Relaxed structures from a DFT study of Ga on Si's site near the interface of Si3N4 on the polar faces of Al0.25Ga0.75N

They can include metastable forms and reference structures, such as a clean host or a free molecule. Learned potentials proposed many of the starting structures, and made any amorphous part.

A periodic cell (Al40Ga111H42N292Si99, charge -1), relaxed in HSE06:
584
Lattice="11.0371 11.4701 0 -11.9201 11.4701 0 -0.3003 -0.2072 23.7841" pbc="T T T"
H -4.189 10.321 0.018
H 7.25 10.33 0.037
N 0.039 6.633 0.533
N -1.723 12.674 0.474
N 9.76 12.678 0.483
N -0.398 18.105 0.54
N -2.304 4.412 0.68
N -2.746 15.88 0.68
N 0.753 3.526 0.837
N 2.123 8.903 0.845
N -0.916 9.684 0.825
N -7.173 11.078 0.769
N 4.295 11.086 0.789
N -4.928 13.452 0.802
N 6.549 13.455 0.808
N -8.087 14.188 0.83
N 3.388 14.192 0.835
N 0.309 14.996 0.839
N -5.832 16.499 0.763
N 5.65 16.501 0.766
N 1.682 20.374 0.845
N -1.359 21.156 0.827
N -3.173 7.376 0.918
N -6.235 8.045 0.913
N 5.242 8.047 0.916
N -3.616 18.846 0.922
N 3.099 5.809 0.964
N -4.008 10.423 1.005
N 7.464 10.427 1.017
N -10.284 11.89 0.959
N 1.192 11.89 0.961
N 2.659 17.281 0.967
Ga -3.176 13.971 1.24
Ga 8.303 13.971 1.245
Ga -1.338 7.86 1.33
Al -2.228 10.973 1.315
Al 9.248 10.974 1.316
Ga -1.78 19.331 1.331
Al 0.406 1.683 1.358
Ga -0.525 4.875 1.392
Ga -3.644 5.576 1.441
Al 4.764 6.272 1.45
Ga 1.787 7.054 1.371
Al 0.838 10.193 1.422
Ga -5.383 11.746 1.42
Ga 6.089 11.751 1.432
Ga -8.556 12.366 1.431
Ga 2.917 12.372 1.439
Al -0.039 13.153 1.355
Ga -6.233 14.665 1.393
Ga 5.244 14.667 1.397
Ga -0.969 16.347 1.393
Ga -4.087 17.046 1.438
Ga 1.347 18.526 1.376
Al 0.395 21.663 1.421
Ga 2.58 4.096 1.454
Ga -4.491 8.634 1.542
Ga 6.986 8.634 1.546
Ga -7.578 9.332 1.493
Ga 3.899 9.334 1.499
Ga 2.136 15.569 1.457
Al 4.324 17.741 1.453
N -2.252 10.938 3.233
N 9.226 10.94 3.234
N -3.128 13.986 3.249
N 0.358 1.759 3.273
N -2.687 2.518 3.254
N -0.515 4.848 3.306
N -1.377 7.843 3.291
N 0.86 10.077 3.329
N -0.086 13.229 3.272
N -0.956 16.319 3.306
N -1.818 19.314 3.292
N 0.419 21.548 3.328
N 2.574 4.055 3.401
N -3.652 5.55 3.365
N -6.651 6.332 3.373
N 4.826 6.331 3.371
N 1.731 7.115 3.368
N -4.53 8.615 3.45
N -7.581 9.323 3.418
N 3.896 9.323 3.423
N -5.394 11.675 3.368
N 6.083 11.679 3.378
N -8.426 12.426 3.379
N 3.049 12.429 3.386
N -6.259 14.793 3.353
N 5.219 14.795 3.357
N 2.133 15.528 3.404
N -4.095 17.019 3.362
N 1.292 18.586 3.372
N 6.947 8.615 3.453
Ga -2.275 4.289 3.949
Al 3.041 5.83 3.914
Ga -0.933 9.648 3.929
Ga -10.233 11.919 3.913
Ga 1.243 11.919 3.915
Ga -1.823 12.713 3.938
Ga 9.656 12.714 3.94
Ga -4.923 13.484 3.922
Ga 6.556 13.487 3.928
Ga -2.718 15.758 3.945
Al 2.601 17.302 3.916
Ga -1.375 21.12 3.929
Ga 0.803 3.523 3.963
Ga -0.034 6.609 3.99
Ga -3.148 7.343 3.976
Al -6.263 8.081 4.013
Al 5.215 8.08 4.013
Al 2.138 8.855 3.996
Ga -4.025 10.436 3.967
Ga 7.452 10.438 3.969
Ga -7.134 11.145 4.032
Ga 4.342 11.146 4.036
Ga -8.017 14.226 3.984
Ga 3.461 14.229 3.988
Ga 0.361 14.993 3.962
Al -5.832 16.527 3.969
Al 5.647 16.528 3.973
Ga -0.475 18.08 3.989
Ga -3.59 18.813 3.974
Al 1.697 20.326 3.996
N 2.998 5.842 5.841
N 2.559 17.313 5.843
N -1.382 1.226 5.892
N 0.774 3.543 5.916
N -2.226 4.301 5.899
N -5.371 5.044 5.857
N -0.032 6.558 5.939
N -3.144 7.36 5.911
N -6.286 8.13 5.891
N 5.192 8.128 5.889
N -9.314 8.853 5.896
N 2.163 8.851 5.895
N -0.944 9.65 5.878
N -4.056 10.454 5.918
N 7.422 10.456 5.919
N -10.226 11.93 5.887
N 1.252 11.93 5.887
N -1.823 12.695 5.889
N -4.932 13.426 5.893
N 6.546 13.429 5.9
N -8.026 14.219 5.924
N 3.454 14.221 5.928
N 0.335 15.013 5.914
N -2.667 15.768 5.894
N -5.813 16.511 5.853
N -0.471 18.028 5.938
N -3.584 18.83 5.908
N -1.385 21.122 5.879
N -7.11 11.129 5.982
N 4.368 11.129 5.984
Ga -2.716 2.498 6.511
Ga 2.569 4.05 6.517
Al -0.496 4.801 6.521
Ga -3.605 5.558 6.497
Ga -6.704 6.32 6.514
Ga 4.773 6.319 6.509
Al 1.722 7.093 6.487
Ga -1.366 7.873 6.532
Ga -4.503 8.644 6.504
Ga 6.975 8.644 6.501
Al -7.584 9.364 6.522
Al 3.894 9.364 6.52
Ga -10.648 10.146 6.545
Ga 0.831 10.145 6.545
Ga -2.268 10.915 6.541
Ga 9.209 10.916 6.543
Al -5.372 11.682 6.528
Al 6.106 11.683 6.531
Ga -3.159 13.966 6.506
Ga -6.252 14.726 6.525
Ga 5.227 14.73 6.532
Ga 2.128 15.522 6.519
Al -0.936 16.27 6.516
Ga -4.046 17.026 6.489
Al 1.283 18.563 6.486
Ga -1.806 19.344 6.529
Ga 0.385 1.736 6.555
Ga -8.468 12.434 6.561
Ga 3.01 12.434 6.562
Ga -0.057 13.207 6.552
N -2.72 2.501 8.45
N -0.487 4.788 8.415
N -3.651 5.552 8.431
N 1.725 7.093 8.374
N -4.533 8.625 8.447
N 6.945 8.625 8.44
N -7.556 9.327 8.41
N 3.921 9.326 8.407
N -5.383 11.683 8.431
N 6.095 11.685 8.433
N -3.163 13.966 8.445
N -0.925 16.256 8.408
N -4.091 17.019 8.42
N 1.29 18.564 8.374
N 0.416 1.697 8.523
N 2.61 4.003 8.475
N -6.65 6.315 8.471
N 4.825 6.311 8.465
N -1.374 7.908 8.472
N -10.633 10.188 8.516
N 0.844 10.187 8.514
N -2.267 10.911 8.49
N 9.208 10.912 8.492
N -8.498 12.468 8.521
N 2.98 12.47 8.52
N -0.025 13.168 8.52
N -6.29 14.748 8.479
N 5.189 14.755 8.487
N 2.171 15.476 8.476
N -1.811 19.379 8.466
Ga -2.279 4.309 9.027
Ga -0.038 6.601 9.024
Ga -3.165 7.358 9.016
Al -6.256 8.088 9.028
Al 5.223 8.087 9.024
Ga -2.718 15.775 9.017
Al -5.812 16.497 9.036
Ga -0.476 18.068 9.014
Ga -3.606 18.827 9.006
Ga -1.393 1.232 9.108
Ga 0.843 3.512 9.128
Al -5.372 5.032 9.051
Ga 3.019 5.811 9.084
Ga -9.325 8.855 9.107
Ga 2.153 8.855 9.107
Ga -4.052 10.407 9.084
Ga 7.423 10.404 9.089
Ga -7.168 11.132 9.062
Ga 4.309 11.13 9.062
Ga -1.832 12.702 9.104
Ga -4.939 13.467 9.087
Ga 6.54 13.469 9.088
Al -8.023 14.226 9.098
Al 3.456 14.226 9.101
Ga 0.404 14.982 9.126
Ga 2.582 17.282 9.088
Ga -0.919 9.691 9.191
Al -10.204 11.92 9.165
Al 1.274 11.92 9.162
Ga -1.363 21.162 9.19
N -2.282 4.314 10.948
N -5.35 5.001 10.943
N -0.02 6.638 10.945
N -3.137 7.379 10.923
N -6.267 8.084 10.915
N 5.209 8.079 10.905
N -2.715 15.77 10.935
N -5.788 16.458 10.92
N -0.448 18.101 10.931
N -3.574 18.844 10.906
N -1.413 1.291 11.049
N 2.958 5.836 11.025
N -4.048 10.408 11.046
N 7.422 10.405 11.05
N -7.212 11.045 11.001
N 4.26 11.042 10.997
N -1.85 12.757 11.044
N -8.018 14.231 10.996
N 3.462 14.232 10.997
N 2.529 17.307 11.033
N 0.817 3.492 11.122
N -9.3 8.804 11.073
N 2.172 8.803 11.07
N -10.235 11.917 11.085
N 1.239 11.915 11.076
N -4.882 13.446 11.055
N 6.599 13.457 11.051
N 0.385 14.96 11.119
N -0.924 9.75 11.207
N -1.367 21.223 11.203
Ga -0.51 4.863 11.526
Ga 4.784 6.26 11.535
Ga -0.946 16.329 11.517
Al 0.351 1.703 11.643
Al -2.691 2.579 11.574
Ga -3.617 5.617 11.581
Ga -6.695 6.27 11.56
Ga -1.381 7.896 11.603
Ga -4.496 8.593 11.565
Ga 6.984 8.579 11.573
Al -7.553 9.264 11.601
Al 3.924 9.256 11.601
Ga -5.455 11.636 11.592
Ga 6.017 11.644 11.586
Al -0.086 13.173 11.64
Al -3.13 14.042 11.568
Ga -6.25 14.697 11.624
Ga 5.226 14.698 11.628
Ga -4.054 17.078 11.56
Ga -1.815 19.356 11.585
Al 1.669 7.069 11.673
Ga -8.448 12.434 11.701
Ga 3.026 12.43 11.703
Al 1.232 18.537 11.67
Ga 2.602 4.055 11.78
Ga -2.347 11.023 11.756
Ga 9.12 11.024 11.761
Ga 2.166 15.523 11.784
Ga -10.542 10.11 11.866
Ga 0.941 10.115 11.869
H 0.24 1.503 13.221
H -0.199 12.977 13.219
H -8.222 12.58 13.282
H 3.198 12.592 13.279
N -2.524 2.952 13.376
N 5.004 6.071 13.413
N 6.981 8.223 13.44
N -5.822 11.49 13.425
N 5.637 11.562 13.407
N -2.964 14.396 13.372
N -1.104 16.645 13.442
N -0.681 5.201 13.451
N -3.401 5.769 13.495
N -6.471 6.11 13.458
N 1.383 7.158 13.542
N -1.494 7.812 13.495
N -4.502 8.278 13.452
N 4.038 8.675 13.531
N -3.83 17.2 13.453
N 0.965 18.615 13.54
N -1.907 19.245 13.458
N -7.424 8.693 13.554
N 2.94 4.265 13.656
N -6.353 14.596 13.727
N 5.121 14.63 13.723
N 2.508 15.755 13.663
N -9.915 9.825 13.815
N 1.554 9.835 13.816
N -2.896 11.467 13.809
N 8.553 11.491 13.806
H -0.019 4.535 13.878
Si -2.323 4.568 13.927
H -7.22 9.627 13.944
H 4.268 9.59 13.949
H -5.386 14.859 13.942
H 6.092 14.878 13.941
Si -2.754 16.016 13.911
H -0.444 15.979 13.866
Si -3.088 7.41 14.008
Si -5.994 7.62 14.043
Si 5.474 7.579 14.032
Si -3.505 18.836 13.994
Si -0.218 6.841 14.114
Si -0.641 18.289 14.11
Si -7.378 16.116 14.205
Si 4.109 16.129 14.22
H 0.447 2.646 14.309
Si 2.371 8.351 14.316
H 0.021 14.119 14.322
Si 1.939 19.812 14.312
H -2.157 10.976 14.363
H 9.277 10.987 14.363
Si -4.52 11.192 14.489
Si 6.918 11.229 14.491
Si -6.307 12.821 14.455
Si 5.161 12.857 14.467
Si -3.072 13.192 14.567
Si 8.391 13.21 14.566
N 0.551 3.39 15.008
N 0.122 14.861 15.022
Si 2.171 3.901 15.126
Si -10.592 10.598 15.111
Si 0.896 10.615 15.118
N -4.653 12.857 15.149
N 6.812 12.913 15.147
Si 1.74 15.38 15.133
N -10.403 12.269 15.382
N 1.081 12.289 15.384
N -0.809 10.663 15.538
N -1.256 22.117 15.531
N -2.271 4.319 15.593
N -2.706 15.791 15.583
N 5.575 7.554 15.703
N -3.018 7.857 15.715
N 6.495 10.234 15.74
N -8.561 14.201 15.705
N 2.932 14.225 15.715
N -3.348 19.171 15.662
N -1.382 1.84 15.767
N -5.793 7.661 15.754
N -4.891 10.183 15.791
N -7.261 11.942 15.768
N 4.202 11.971 15.774
N -1.819 13.317 15.768
N -0.392 6.789 15.866
N -7.233 16.288 15.94
N -0.766 18.236 15.869
Si -0.862 3.458 16.026
N -8.669 8.05 16.006
N 2.755 8.06 16.013
Si -1.3 14.939 16.031
N 4.278 16.304 15.954
Si -0.109 0.801 16.138
Si -0.538 12.29 16.141
Si -8.905 12.644 16.145
Si 2.581 12.664 16.147
H -2.44 5.106 16.204
H -2.895 16.595 16.164
N 1.944 5.25 16.253
Ga 7.068 8.533 16.292
Si -4.446 8.593 16.292
N 1.528 16.716 16.269
Si -7.108 7.935 16.75
Si 4.346 7.93 16.716
N -10.203 10.019 16.747
Si -2.08 19.006 16.732
Si -1.674 7.586 16.75
N 1.279 10.052 16.763
Si -6.212 10.871 16.778
Si 5.259 10.863 16.758
Si -7.399 14.808 16.836
H -5.513 13.526 16.927
H 5.976 13.517 16.936
Si 4.104 14.81 16.851
Si 0.491 5.753 17.004
Si 0.074 17.211 17.017
Si 3.441 5.397 17.056
Si 3.019 16.862 17.065
Si -0.82 21.658 17.149
Si -0.371 10.211 17.156
Si -8.975 9.164 17.444
Si 2.502 9.172 17.445
N -7.24 9.582 17.379
N 4.225 9.577 17.369
N -0.415 4.216 17.469
N -0.844 15.68 17.477
N -6.242 13.827 17.578
N 5.256 13.828 17.594
H -4.67 6.054 17.703
H -5.104 17.541 17.727
N -1.183 8.922 17.79
N -9.335 12.823 17.792
N 2.147 12.842 17.794
N -1.616 20.365 17.787
N -0.155 0.307 17.861
N -2.08 6.436 17.945
N -0.595 11.796 17.866
N 4.026 6.714 17.956
N -4.4 8.775 18.008
N -5.08 11.596 18.035
N -2.494 17.89 17.964
N 3.622 18.178 17.957
N 3.49 4.003 18.058
N 7.138 8.753 18.137
N 6.404 11.578 18.053
N 3.074 15.479 18.075
H -9.906 12.094 18.19
H 1.595 12.102 18.197
N 0.599 6.75 18.439
H -3.186 13.629 18.544
H 8.314 13.609 18.519
N 0.177 18.208 18.455
Si -3.548 5.995 18.655
Si -4.113 10.368 18.732
Si -3.978 17.495 18.672
Si 7.357 10.342 18.773
Si -9.25 14.202 18.797
Si 2.236 14.21 18.806
Si -1.414 3.891 18.91
Si -1.863 15.376 18.91
N -1.825 2.209 18.987
Si 5.477 12.735 19.017
Si -6.019 12.76 19.011
N -2.276 13.692 18.988
N -3.122 4.433 19.205
Si -0.911 6.516 19.227
N -9.362 8.848 19.186
N 2.1 8.852 19.191
N -3.564 15.915 19.208
Si -1.341 17.988 19.244
Si -1.118 0.678 19.284
Si -1.562 12.166 19.278
N -2.505 10.68 19.357
N 8.978 10.674 19.379
Si -1.371 9.304 19.491
Si -1.823 20.763 19.48
Si -4.977 8.131 19.57
Si 6.515 8.136 19.625
Si 4.269 6.3 19.671
Si 3.836 17.752 19.678
N 1.3 3.034 19.829
Si 1.601 7.27 19.784
N -6.939 11.412 19.816
N 4.536 11.412 19.834
N 0.858 14.508 19.83
Si 1.171 18.739 19.793
N -0.546 4.982 19.935
N -0.984 16.451 19.947
N -8.107 13.769 19.982
N 3.356 13.776 20.008
N -6.504 16.386 20.031
N 4.986 16.381 20.04
N 2.555 5.864 20.131
N -3.981 6.867 20.103
N -6.582 7.931 20.126
N 2.132 17.336 20.139
N -1.582 7.779 20.17
N 4.894 7.929 20.154
N -4.839 9.759 20.172
N 6.621 9.778 20.236
N -5.525 13.968 20.222
N 5.952 13.956 20.232
N -4.423 18.315 20.157
N -2.019 19.247 20.188
Si -4.374 4.053 20.297
Si -4.82 15.545 20.294
N -0.031 9.895 20.448
Si -9.762 10.066 20.42
Si 1.717 10.066 20.431
N -9.781 11.793 20.365
N 1.695 11.793 20.366
N -0.465 21.36 20.428
Si 1.13 4.666 20.468
Si 0.685 16.132 20.475
Si -7.028 14.847 20.608
Si 4.453 14.84 20.618
Si -6.695 9.746 20.653
Si 4.79 9.747 20.681
Si -8.149 12.208 20.656
Si 3.327 12.209 20.667
Si 1.128 1.603 20.91
Si 0.687 13.076 20.907
N -0.488 0.939 21.009
H -0.388 10.711 20.957
N -0.933 12.412 21.001
H -0.827 22.163 20.953
Si -2.786 7.379 21.319
Si -3.223 18.848 21.34
N 0.692 7.367 21.402
H 0.147 8.226 21.352
N 0.262 18.837 21.409
H -0.289 19.692 21.35
N -8.337 9.892 21.519
N 3.134 9.895 21.537
Si -4.215 10.095 21.768
Si 7.262 10.095 21.81
N -4.129 4.324 22.038
N -3.545 11.749 22.023
N 7.934 11.752 22.048
N -4.574 15.793 22.04
N 0.772 4.832 22.184
N -1.935 6.033 22.215
N -3.278 8.746 22.178
N 8.209 8.745 22.208
N 0.339 16.302 22.192
N -2.368 17.5 22.229
N 5.522 10.148 22.306
N -5.945 10.152 22.257
H -4.352 12.3 22.334
N -7.853 12.414 22.334
N 3.619 12.415 22.347
N -7.413 15.116 22.268
N 4.069 15.118 22.276
Si -1.664 1.257 22.382
N 1.669 2.301 22.398
N -1.37 3.037 22.389
H -6.005 6.145 22.4
H 5.463 6.144 22.397
H 7.13 12.305 22.362
Si -2.108 12.729 22.375
N 1.222 13.77 22.4
N -1.812 14.508 22.388
Si -0.169 6.241 22.49
Si -0.605 17.711 22.498
Si -2.52 4.408 22.689
Si -2.963 15.878 22.689
Si -7.427 10.83 22.802
Si 4.041 10.833 22.822
Si -6.157 16.223 22.789
Si 5.324 16.223 22.793
Si 0.369 3.353 22.896
Si -8.498 13.887 22.892
Si 2.977 13.889 22.897
Si -0.075 14.822 22.898
H 1.895 8.687 23.609
H -1.263 9.459 23.587
H 1.449 20.153 23.609
H -1.715 20.928 23.589
H -3.526 7.332 23.693
H -6.506 7.888 23.678
H 4.972 7.899 23.681
H -3.969 18.814 23.697
